Simulation summary

## orthorhombic YScGaN3 [Imm2]
GGA-PBEsol results
lattice parameter along the a axis: 3.196 Å
lattice parameter b: 4.663 Å
cell parameter along the c axis: 9.493 Å
theoretical density: 5.765 g/cc
average nearest-neighbor distance: 2.193 Å
mean interatomic distance between gallium and its 6 nearest neighbouring atoms: 2.242 Å

## orthorhombic PZT 50/50 [Amm2]
GGA-PBEsol results
lattice parameter along the a axis: 4.021 Å
lattice parameter b: 8.008 Å
cell parameter along the c axis: 8.367 Å

## trigonal Ge2Si3C3Sn2 [P3m1]
r²SCAN results
lattice parameter along the a axis: 3.600 Å
cell parameter along the c axis: 14.94 Å

## trigonal Ga3PAs2 [P3m1], Ge dopant on a P site (site 1 of 2), 1 in 6
GGA-PBEsol results
lattice parameter along the a axis: 3.961 Å
cell parameter along the c axis: 19.37 Å
average distance from the dopant site to its 4 nearest neighbors: 2.420 Å
relative variation of the volume per atom: 0.694 %